Computed values

When the V_Hf–H_i center in monoclinic HfO2 (space group P2_1/c) (energetically preferred configuration in each charge state) is calculated with hybrid DFT (HSE06) (remark: not checked against measurements), the algebraically smallest eigenvalue of P_ij, the elastic dipole tensor, in the -3 charge state with E_F at the valence-band edge (positive if the crystal expands) is 1.9 eV, the elastic dipole tensor, middle principal component, q = -3, E_F at VBM, positive if the defect expands the lattice is 4.1 eV and the largest principal value of the elastic dipole tensor in charge state -3 with the Fermi level at the VBM (positive for lattice expansion) is 16.8 eV.
We ran r²SCAN with a full core hole on an O atom (of a hydroxyl; neighbours In at 2.18 Å (which has 6 O), In at 2.22 Å (6 O), In at 2.38 Å (7 O); H at 0.980 Å; 0.98 Å from the defect) at interstitial H (charge +1; as a hydroxyl; nearest metals In at 2.6 Å, In at 2.7 Å, In at 2.7 Å, In at 3.0 Å and Ga at 3.0 Å) in amorphous In-Ga-O with In:Ga = 1:1 (broadening width 1 eV, energies corrected to reproduce the experimental peak in ZnO) (remark: such values missed their lab check; a learned potential made the glass; includes a lasting rearrangement of the glass) and found that its photon energy at which the O K-edge absorption cross section first reaches 0.25 Mb is 533.56 eV, its O K-edge absorption centroid position in the 528–548 eV window is 539.03 eV, its O K-edge XAS peak position (1st of 3 peaks) is 536.1 eV, its O K-edge absorption peak energy (2nd of 3 peaks) is 539.3 eV and its O K-edge absorption peak energy (3rd of 3 peaks) is 545.6 eV.
We ran a collision-limit estimate on ωB97M(2)//PBE0-D3(BJ) with Lindemann falloff on the gas-phase reaction MoOBr2 → MoBr2 + O (remark: not checked against measurements) and found that its common logarithm of an upper bound to k in s⁻¹ at 300 °C, N2 bath gas at 100 Pa is -46.4.
We ran r²SCAN-D4/SMD//B3LYP-D4 with no outer waters on the aqueous equilibrium [WO2(OH)2(H2O)2] + C3H4O4 ⇌ [WO2(C3H3O4)(OH)(H2O)] + 2 H2O (ligand, in any protonation state: malonate) (remark: not checked against measurements, and ωB97M-V/SMD's mean absolute error on binding constants is 8.1 log units) and found that its base-10 logarithm of the equilibrium constant at 25 °C is 1.4.
We ran DFT (r2SCAN) on an O vacancy near the interface of Hf0.5Zr0.5O2/SiO2 on Si(001) (1.8 Å into the amorphous Hf0.5Zr0.5O2 from interface 3, the second interface of SiO2 with Hf0.5Zr0.5O2, at a site bonded to 1 Hf + 1 Si, Fermi level at the VBM of Si, against O2 molecules) (remark: one site in one model; not converged with the cell's size; a lower structure may be missing; not checked against measurements) and found that its defect formation energy in charge state +2 is 7.10 eV.
When the Ru(10-10) slab with a single Ag-for-Ru substitution at 0.7 Å depth is calculated with rev-vdW-DF2, the signed vertical distance of Ag above the clean slab's top atoms is -0.37 Å, the shift of Ag from its lattice site is 0.32 Å, the shortest d(Ag–Ru) is 2.68 Å, the QTAIM charge of Ag is -0.16 e and the largest atomic displacement in the host lattice is 0.12 Å.
We ran DFT (r2SCAN) on Ir (space group Fm-3m) ([100] compression with full transverse and shear relaxation) and found that its change in volume when compressed to 0.8% strain is -0.3 %, its change in volume when compressed to 2% strain is -0.8 %, its change in volume when compressed to 4% strain is -1.6 %, its change in volume when compressed to 6% strain is -2.2 % and its change in volume when compressed to 8% strain is -2.7 %.
When gaseous MoBr3Cl is calculated with ωB97X-D3(BJ), the dipole moment μ is 0.12 D.